Task: estimate the DFT (PBEsol) result for BaCu4P2 (C2/m).
Answer: density of electronic states g(E) within roughly 0.4 eV on either side of the Fermi level 0.361 states/eV per atom

Task: estimate the HSE06 hybrid DFT result for ZrPt3Se5Te3 (P3m1, #156).
Answer: density of electronic states g(E) within roughly 0.4 eV on either side of the Fermi level 0.253 states/eV per atom

Q: What does r2SCAN+SOC give for the neutral Ge vacancy (V_Ge) (next to 2 Ge, 1 Ir and 5 Pt) in IrPt3Ge4 (Pm, #6) (supercell size: 32 atoms, reference: pure elements) (remark: doubtful: it includes the strain energy of another functional's geometry)?
A: The formation enthalpy is 1.52 eV.

Q: What does DFT (PBEsol) give for a Ge-for-vanadium substitution (Ge_V) in cubic hafnium vanadate (Pa-3, #205) (substitution level 1/8)?
A: The total spin moment per cell is 1 μ_B and the maximum local spin moment is 0.087 μ_B.

Q: What does HSE12s give for CaMg2ZnN (P4/mmm)?
A: The calculated electronic band gap is 0.00 eV.

Q: What does DFT (PBEsol) give for Na4LiSbO5 (Cm, #8)?
A: The mixing energy relative to Li5SbO5 and Na5SbO5 in the C2/m structure is 33.67 meV per atom.

Task: estimate the PBEsol+D3(BJ) result for a Zn-for-Al substitution (Zn_Al) (site 2 of 4) in Al2TeSe (P3m1, #156) (substitution level 1/16) (remark: doubtful: it includes the strain energy of another functional's geometry).
Answer: substitutional energy 0.53 eV

Task: estimate the HSEsol result for BaCu2Te2(010) surface (Pnma, #62) (8.8-Å-thick slab).
Answer: electron affinity 2.43 eV

Task: estimate the DFT (PBEsol) result for a (10-10) film of Pd6Sn2Si (about 12 Å thick (on the ordered crystal's own axes), with Pt for the outermost Pd).
Answer: electron work function 4.82 eV

Q: What does r2SCAN meta-GGA give for BaTiV2O8(10-10) surface (P-3m1, #164) (14.3-Å-thick slab)?
A: The calculated electronic band gap is 2.56 eV.

Q: What does HSE06 hybrid DFT give for TiNi3Al4(100) surface (I4/mmm, #139) (5.8-Å-thick slab) (remark: doubtful: it includes the strain energy of another functional's geometry)?
A: The γ_surf is 1.81 J/m2.

Q: What does r2SCAN meta-GGA give for Sc3PdSn2 (P4/mmm)?
A: The density of electronic states g(E) within roughly 0.4 eV on either side of the Fermi level is 0.750 states/eV per atom, the arithmetic mean of the Voigt and Reuss shear moduli is 27.41 GPa, the E_Hill is 74.25 GPa, the elastic tensor component C11 is 122.9 GPa, the elastic tensor component C12 is 57.47 GPa and the elastic tensor component C13 is 69.80 GPa.

Task: estimate the DFT (PBEsol) result for Sn5SSe4(100) surface (I4/mmm, #139) (6.3-Å-thick slab) (remark: doubtful).
Answer: electron work function 4.22 eV

Q: What does r2SCAN+D3(BJ) give for a Rh-for-Te substitution (Rh_Te) in hexagonal gallium(II) telluride (substitution level 1/16)?
A: The substitutional energy is 2.49 eV.

Q: What does HSE06 hybrid DFT give for the (001) surface of ScCo4Sn2Ge4 (I-42m) (8.3 Å film) (remark: doubtful: it includes the strain energy of another functional's geometry)?
A: The γ_surf is 1.44 J/m2.

Task: estimate the DFT-LDA result for Sc5P4O (I4, #79) (remark: doubtful: it includes the strain energy of another functional's geometry).
Answer: E_f -1.86 eV/atom

Q: What does HSE12 give for Rb3Ag3SbSe8 (P1, #1) (near configuration) (remark: doubtful: it includes the strain energy of another functional's geometry)?
A: The defect pairing energy (negative when pairing is favourable) is 0.851 eV.

Task: estimate the PBEsol+U result for La2CoCrO6 (R-3, #148).
Answer: maximum local spin moment 3.180 μ_B

Task: estimate the r2SCAN meta-GGA result for the (101) surface of Tl2WBr6 (I4/m) (17.6 Å film).
Answer: electron work function 4.64 eV

Task: estimate the DFT (PBEsol) result for CaPtPdIn(110) surface (F-43m, #216) (9.4-Å-thick slab).
Answer: γ_surf 0.69 J/m2

Task: estimate the vdW-DF2 result for a Cl-for-F substitution (Cl_F) (site 1 of 3) in cryolite-type sodium hexafluoroscandate (substitution level 1/24) (remark: doubtful: it includes the strain energy of another functional's geometry).
Answer: substitutional energy 2.67 eV

Q: What does r2SCAN meta-GGA give for Zr2TiV6Mn3 (Immm)?
A: The Zr–neighbour distance averaged over the 14 closest atoms is 2.844 Å.

Q: What does PBEsol+SOC give for half-Heusler HoAuPb?
A: The calculated electronic band gap is 0.00 eV.

Q: What does r2SCAN meta-GGA give for a Ga-for-Si substitution (Ga_Si) in ScZr4TiSi4 (P4/m, #83) (substitution level 1/16)?
A: The unit-cell edge length a is 6.986 Å, the lattice parameter c is 3.753 Å, the average of the 9 shortest interatomic distances from the doping site is 2.775 Å and the volumetric strain based on volume per atom is 0.374 %.